We ran DFT-r2SCAN on Sc2MnAlC (space group P4/mmm) (remark: doubtful: the cell and its end members may not have kept one structure) and found that its mixing enthalpy with respect to Pm$\bar{3}$m Mn$_{3}$AlC and Pm$\bar{3}$m Sc$_{3}$AlC is 107.2 meV/atom. When M'-DyTaO$_{4}$ is calculated with HSE03 (remark: not the ground state), the magnetization M is 0.83 μB per atom. We ran DFT-PBE on substitutional gold on the rhodium site (AuRh) in RhCuAl$_{4}$ (space group I422, No. 97) (substituted fraction x = 1/4) (remark: doubtful: it includes the strain energy of another functional's geometry) and found that its substitutional energy is 1.51 eV. We ran WC on LiCo3Fe3Ge4 (space group R3m) and found that its magnetization M is 0.55 μB per atom. We ran DFT-r2SCAN on a (100)-oriented MgPbO$_{2}$ surface (space group P4/nmm, No. 129) (t$_{film}$ = 9.6 Å) (remark: doubtful: it includes the strain energy of another functional's geometry) and found that its surface formation energy is 0.76 J/m^2. When substitutional bismuth on the titanium site (BiTi) in Ti$_{2}$HfCN$_{2}$ (space group P$\bar{3}$m1, No. 164) (substituted fraction x = 1/8) is calculated with DFT-r2SCAN, the substitutional energy is 8.44 eV. We ran DFT-PBE on a (100)-oriented Al$_{2}$NP surface (space group P$\bar{4}$m2, No. 115) (t$_{film}$ = 16.0 Å) and found that its surface formation energy is 0.80 J/m^2. When Bi2Sb6SeS11 (space group Pm) is calculated with rev-vdW-DF2, the crystal density is 5.247 g cm⁻³, the average nearest-neighbor distance ⟨d$_{NN}$⟩ is 2.722 Å, the cell parameter a is 6.856 Å, the lattice parameter b is 3.950 Å, the cell length c is 18.61 Å and the conventional unit cell angle β is 97.08 °.